DFT results

Within r2SCAN meta-GGA, Lu2CaBaF10 in I4/mmm, No. 139 is found to have a calculated band-gap energy of 7.3 eV.
Within HSE06 hybrid DFT, Bi2Mg2Sr in P-3m1, No. 164 is found to have a calculated band-gap energy of 1.1 eV.